Simulation summary

Crystal	Symmetry	Case	Functional	Remark	Result
SiSn	Imm2	-	PET-OMat-S (machine-learned potential)	-	atomic volume 29 Å³ per atom
Mg6SSe5	C2/m	-	r2SCAN meta-GGA	-	lowest zone-center optical phonon frequency (negative if imaginary) 107.6 cm^-1; mean phonon thermal conductivity κ_ph at a temperature of 300 K 5.312 W m⁻¹ K⁻¹; average κ_L at 300 K (isotopically pure) 5.388 W m⁻¹ K⁻¹
Ca3AlO	Pm-3m	+1% uniaxial strain along [110], other dimensions held	HSE06 hybrid DFT	-	lowest zone-center optical phonon frequency (negative if imaginary) 150.7 cm^-1
CsGeTlCl6	P312	-	HSE12	-	computed band-gap energy 2.8 eV
SnBiO2Cl	I4mm	-	DFT-LDA	-	atomic volume 18 Å³ per atom
rhombohedral tungsten disulphide	-	uniaxially strained by +3.6% along [11-20]	rev-vdW-DF2	-	mean transverse strain ε_trans -0.842 %
ordered In2Se1.5S1.5	Cm	-	HSE06+D3(BJ)	-	computed band-gap energy 1.4 eV
Ra4AsP3H4	R3m	-	DFT (PBEsol)	doubtful	⟨ε_∞⟩ 7.161; direction-averaged n(0) 2.676
PtCuPS2	Cmc2_1	-	HISS	doubtful	CBM effective mass 0.35 m₀
ordered Zr0.5Ti0.5Te2	P2/m	(100) plane strained biaxially by +2.4%, remaining dimensions unchanged	LDA+SOC	-	DOS near E_F (about ±0.2 eV) 0.444 states/eV per atom
RbP3	I4/mcm	-	r2SCAN meta-GGA	-	highest zone-center phonon frequency of the computed cell 821.6 cm^-1
FeBe3	P4/mmm	-	r²SCAN+SOC	not the ground state	DOS near E_F (about ±0.4 eV) 0.401 states/eV per atom; highest spin magnetic moment among all atomic sites 1.599 Bohr magnetons; largest single-atom μ_orb (magnitude) 0.026 Bohr magnetons
Ga5B3N6As2	P3m1	-	r2SCAN meta-GGA	-	atomic volume 12 Å³ per atom
MgRh5	P-62m	-1% biaxial strain in the (0001) plane	N12	-	computed band-gap energy 0.0 eV
TaNi4Cu	F-43m	-	TM	-	formation energy from the elements -0.2 eV per atom
FrInO2	I-42d	uniaxially strained by -1% along [100]	r2SCAN meta-GGA	-	static dielectric constant κ 12
VCdI4	C2/m	-	HSE06+D3(BJ)	-	reciprocal of the direction-averaged inverse hole effective mass 0.759 m₀; highest spin magnetic moment among all atomic sites 2.797 Bohr magnetons
La2SbTe	P4/mmm	-	MS0	-	DOS near E_F (about ±0.2 eV) 0.412 states/eV per atom; ⟨v_F⟩ 6.627 10⁵ m/s
LuNi2Si2	I4/mmm	under uniaxial strain of +2% in the [100] direction, other dimensions fixed	DFT-LDA	-	DOS near E_F (about ±0.2 eV) 0.594 states/eV per atom
ordered Hg0.75Zn0.25S0.5Te0.5	Pmm2	ε_biax = -1.2% in the (001) plane	r2SCAN meta-GGA	-	maximum distance from S to its first-shell neighbors 2.590 Å; relative change in the (001) interplanar spacing 1.692 %
Ga6P3SbAs2	Cm	-	MACE-MPA-0 (machine-learned potential)	-	atomic volume 23 Å³ per atom
half-Heusler CuMgBi	-	at 3 GPa	r2SCAN meta-GGA	-	atomic volume 21 Å³ per atom
HfTeH2	I4mm	-	PET-OMat-S (machine-learned potential)	-	atomic volume 15 Å³ per atom
ordered MgScMo0.5W0.5O4	C2/m	under uniaxial strain of +1.5% in the [010] direction, other dimensions fixed	PET-OMat-S (machine-learned potential)	not the ground state; doubtful: it relaxed to a cell whose proportions differ from the given one's by over 8%	lowest zone-center optical phonon frequency (negative if imaginary) 121.3 cm^-1